Computed values

Task: estimate the LDA result for SnHfO3 (space group #167).
Answer: mean electronic relative permittivity 7.266, long-wavelength refractive index (mean over directions) 2.696 and birefringence (extraordinary less ordinary index) 0.013

Q: What does PBEsol give for ordered K1.5Li0.5O (space group #224)?
A: The mean electronic relative permittivity is 3.352, the long-wavelength refractive index (mean over directions) is 1.831 and the birefringence (extraordinary less ordinary index) is 0.000.

Task: estimate the GAM result for Be2CdZnTe4 (space group #156) (remark: doubtful).
Answer: mean electronic relative permittivity 8.006 and long-wavelength refractive index (mean over directions) 2.829

Task: estimate the PBEsol result for disilicon trioxide (space group #14) (remark: doubtful).
Answer: mean electronic relative permittivity 6.769 and long-wavelength refractive index (mean over directions) 2.602
Experiment gives Si2O3 (phase not stated) a refractive index of 1.55 (film, at 550 nm, substrate at 303 K).